Simulation summary

At the harmonic transition-state theory on rev-vdW-DF2 level, the Rh(211) surface reaction cyclo[CH2CH2CHCHCH]* → HCp* + H* (HCp = cyclopentadiene) (remark: this method missed its lab check on barriers) shows a 200 °C forward rate constant, log10(k/s⁻¹) of 11.2, a 300 °C forward rate constant, log10(k/s⁻¹) of 11.4, a 400 °C forward rate constant, log10(k/s⁻¹) of 11.5 and a log10 of the backward rate constant in site⁻¹ s⁻¹ at 300 °C and unit coverages of 7.0. According to harmonic transition-state theory on optB88-vdW//rev-vdW-DF2, the dissociation of adsorbed CH2CHCHCH2O into adsorbed CH2CHCHCHO and H on Ru(0001) (remark: the same calculation in rev-vdW-DF2 missed its lab check on barriers) has a 200 °C forward rate constant, log10(k/s⁻¹) of 9.1, a 300 °C forward rate constant, log10(k/s⁻¹) of 9.8, a 400 °C forward rate constant, log10(k/s⁻¹) of 10.3 and a log10 of the backward rate constant in site⁻¹ s⁻¹ at 300 °C and unit coverages of 5.0. At the harmonic transition-state theory on optB88-vdW//rev-vdW-DF2 level, the reaction MoO2F2* + AlH3* → AlH3F* + MoO2F* on Mo(110) (remark: the same calculation in rev-vdW-DF2 missed its lab check on barriers; a much lower path may exist; DFT didn't follow the whole path; a reactant or product has no intact minimum) shows a log10 of the forward rate constant in site⁻¹ s⁻¹ at 200 °C and unit coverages of -0.6, a log10 of the forward rate constant in site⁻¹ s⁻¹ at 300 °C and unit coverages of 1.6 and a log10 of the forward rate constant in site⁻¹ s⁻¹ at 400 °C and unit coverages of 3.2. According to harmonic transition-state theory on optB88-vdW//rev-vdW-DF2, the elementary step CH3CH(CH3)OH* + * → CH3CH(CH3)O* + H* on Al3Ti(110) with Al termination (remark: the same calculation in rev-vdW-DF2 missed its lab check on barriers) has a 200 °C forward rate constant, log10(k/s⁻¹) of 8.4, a 300 °C forward rate constant, log10(k/s⁻¹) of 9.2, a 400 °C forward rate constant, log10(k/s⁻¹) of 9.7, a log10 of the backward rate constant in site⁻¹ s⁻¹ at 300 °C and unit coverages of 0.6 and a base-10 logarithm of the reactive sticking coefficient at 300 °C of -0.3. According to harmonic transition-state theory on optB88-vdW//rev-vdW-DF2, the dissociation of adsorbed Ti(NH3)Br into adsorbed Ti(NH2)Br and H on the N/Ti-terminated TiN(100) surface (remark: the same calculation in rev-vdW-DF2 missed its lab check on barriers) has a 200 °C forward rate constant, log10(k/s⁻¹) of 8.4, a 300 °C forward rate constant, log10(k/s⁻¹) of 8.9, a 400 °C forward rate constant, log10(k/s⁻¹) of 9.3 and a log10 of the backward rate constant in site⁻¹ s⁻¹ at 300 °C and unit coverages of 0.5. At the harmonic transition-state theory on rev-vdW-DF2 level, the reaction NH3* → NH2* + H* on Ir(111) precovered with 1.2 (EtCp) per nm² (1.61 nm² cell) (remark: this method missed its lab check on clean surfaces' barriers) shows a 200 °C forward rate constant, log10(k/s⁻¹) of 1.9, a 300 °C forward rate constant, log10(k/s⁻¹) of 3.8, a 400 °C forward rate constant, log10(k/s⁻¹) of 5.1 and a log10 of the backward rate constant in site⁻¹ s⁻¹ at 300 °C and unit coverages of 7.0. According to harmonic transition-state theory on RPBE//rev-vdW-DF2, the dissociation of adsorbed CH3CCH into adsorbed CH2CCH and H on the Al/Sc-terminated Al3Sc(111) surface has a 200 °C forward rate constant, log10(k/s⁻¹) of 1.1, a 300 °C forward rate constant, log10(k/s⁻¹) of 3.1, a 400 °C forward rate constant, log10(k/s⁻¹) of 4.5, a log10 of the backward rate constant in site⁻¹ s⁻¹ at 300 °C and unit coverages of 7.1 and a base-10 logarithm of the reactive sticking coefficient at 300 °C of -2.0. According to harmonic transition-state theory on r2SCAN+rVV10//rev-vdW-DF2, the dissociation of SiI3OC(CH3)(CHC(CH3)(O))* into acac* and SiI3* on Si-terminated IrSi(011) (b < a < c setting) (acac: acetylacetonate) (remark: the same calculation in rev-vdW-DF2 missed its lab check on barriers; a lower, chelated state may have been missed; only an estimate, as no saddle converged; further bonds break past the saddle) has a 200 °C forward rate constant, log10(k/s⁻¹) of 2.0, a 300 °C forward rate constant, log10(k/s⁻¹) of 3.8 and a 400 °C forward rate constant, log10(k/s⁻¹) of 5.1.